Compound  Case  Functional  Remark  Result
amorphous In-Zn oxide (In:Zn = 5:1)  In atom (neighbours O at 2.10, 2.11, 2.16, 2.25 and 2.31 Å; H at 2.02 Å; nearest metal In at 3.23 Å; 2.02 Å from the defect) at an O vacancy holding one H (charge +1; as H on metal; the missing O was bonded to 4 In; nearest metals In at 2.1 Å, In at 2.2 Å, In at 2.2 Å, In at 2.4 Å and In at 3.8 Å)  LAK on r2SCAN geometries  such values missed their lab check, which had only other elements; a learned potential made the glass; includes a lasting rearrangement of the glass  C_Q(¹¹⁵In) 151 MHz; ηQ 0.76
amorphous InGaZnO_x (In/Ga/Zn molar ratio 3/2/1)  In atom (bonded to 6 O at 2.10 to 2.34 Å), defect-free, melt-quenched sample 5  r2SCAN with semicore states  such values missed their lab check, which had only other elements; a learned potential made the glass  C_Q(¹¹⁵In) 219 MHz
amorphous ternary oxide containing indium and gallium in a mole ratio of 2 to 1  In atom (bonded to 5 O; 2.98 Å from the defect) at interstitial H (charge -1; as H on metal; nearest metals In at 1.8 Å, In at 2.0 Å, In at 3.0 Å, In at 3.4 Å and Ga at 3.5 Å)  LAK on r2SCAN geometries  such values missed their lab check, which had only other elements; a learned potential made the glass; usually not the lowest form at this charge; includes a lasting rearrangement of the glass  C_Q(¹¹⁵In) 216 MHz